DFT results

[PBE] MnRbF₄ (No. 14): mass per unit volume = 3.63 g/cm^3, energy relative to competing phases = -9 meV/atom, E_coh per atom = 4.19 eV/atom
[r²SCAN] PbMgCs₂ (No. 63): mass per unit volume = 4.21 g/cm^3, E_coh per atom = 1.72 eV/atom
[r2SCAN+U] CrRbF₄ (No. 127): mass per unit volume = 3.97 g/cm^3, energy relative to competing phases = 1 meV/atom
[r²SCAN] BaMg(BF4)F3 (R-3): mass per unit volume = 3.70 g/cm^3, energy relative to competing phases = 7 meV/atom, E_coh per atom = 5.31 eV/atom
[r²SCAN] Fe₂Na₇S₆ (No. 12): mass per unit volume = 2.37 g/cm^3, energy relative to competing phases = 6 meV/atom, E_coh per atom = 3.43 eV/atom
[r²SCAN] Pt₃SrSi₂ (No. 191): mass per unit volume = 11.45 g/cm^3, energy relative to competing phases = 39 meV/atom, E_coh per atom = 5.59 eV/atom, DOS at the Fermi level = 0.60 per eV per atom
[r2SCAN+U] LiVO2(SO4) (Pna21): mass per unit volume = 2.79 g/cm^3, energy relative to competing phases = 77 meV/atom
[r2SCAN+rVV10] HgTl₂I₄ (No. 4): mass per unit volume = 6.62 g/cm^3, energy relative to competing phases = 18 meV/atom, E_coh per atom = 2.17 eV/atom